First-principles data

Au2Cu (I4/mmm), (001) surface, 17.2 Å film
functional: HSEsol+SOC
remark: doubtful: the k-mesh, or the interpolation on it, may be too coarse
electron work function: 5.09 eV

HfNbSn (001) surface (I4/mmm), 15.2 Å thick film
functional: DFT-LDA
remark: doubtful: it includes the strain energy of another functional's geometry
E_surf: 1.30 J m⁻²

Ce₂U₂B₃C₅ (Pmm2)
functional: SevenNet-0 (machine-learned potential)
Debye temperature (elastic): 389.2 K

PbSnSe2 (P4/nmm), (100) surface, 8.5 Å film
functional: HSE03
electron affinity (EA): 3.59 eV

HfAu5 (C2/m), (100) surface, 4.4 Å film
functional: BEEF-vdW
DOS within ~0.2 eV of EF: 0.469 states/eV per atom

LaIr₂SnSb (100) surface (P4/nmm), 4.4 Å thick film
functional: r²SCAN+SOC
remark: doubtful
DOS within ~0.2 eV of EF: 0.439 states/eV per atom

Zr₄C₂SbS (P6̄m2), Hf-on-Zr substitution (site 1 of 2), substituted fraction x = 1/16
functional: HSE06 hybrid DFT
DOS within ~0.4 eV of EF: 0.307 states/eV per atom

MnPtCu₂ (I4/mmm), Ga-on-Cu substitution, doped with 10% gallium
functional: HSEsol
DOS within ~0.4 eV of EF: 0.254 states/eV per atom
spin polarisation in the vicinity of the Fermi level: -14.60 %
total magnetic moment per cell: 22.18 μ_B
largest local spin magnetic moment μ_spin: 4.297 μ_B

Zr2TiNb2N5 (I4mm), O substituting for N (next to 2 Nb and 4 Zr), 1 in 25
functional: DFT (PBEsol)
remark: doubtful
energy of substitution: -1.56 eV

V₂Sn (I4/mmm)
functional: DFT-LDA
DOS within ~0.2 eV of EF: 0.696 states/eV per atom
mean Fermi velocity ⟨vF⟩: 3.251 10⁵ m/s

Y₂MnGa₃ (P6₃/mmc)
functional: r2SCAN meta-GGA
DOS within ~0.4 eV of EF: 0.547 states/eV per atom
spin polarisation in the vicinity of the Fermi level: 7.48 %
largest local spin magnetic moment μ_spin: 3.823 μ_B

VCrFeSi (110) surface (F4̄3m), 6.0 Å thick film
functional: rMS-RPBEl
remark: doubtful
DOS within ~0.2 eV of EF: 0.712 states/eV per atom
spin polarisation in the vicinity of the Fermi level: -44.02 %
largest local spin magnetic moment μ_spin: 2.789 μ_B

LiTl (110) surface (Pm3̄m), 12.1 Å thick film
functional: r²SCAN+SOC
remark: doubtful
electron work function: 3.68 eV

Ca₂NF (calcium nitride fluoride) (Fd3̄m), (001) facet, 4.9 Å thick film
functional: DFT (PBEsol)
E_surf: 0.64 J m⁻²

CaRuAsF (P4/nmm)
functional: PET-MAD-S 1.6 (machine-learned potential)
Hill shear modulus: 44.17 GPa
VRH-averaged elastic modulus E: 112.9 GPa
elastic tensor component C11: 165.7 GPa
elastic tensor component C12: 72.54 GPa
elastic tensor component C13: 52.86 GPa
elastic tensor component C33: 103.7 GPa

Sb₂Se (P3̄m1)
functional: r²SCAN+D3(BJ)
length of lattice vector a: 4.173 Å
lattice constant c: 17.21 Å